Calculated properties

Calculations on orthorhombic GeHfO8Ti2 [No. 35] with GAM yield a mean clamped-ion dielectric constant of 6.137 and a n_∞ (orientational average) of 2.477.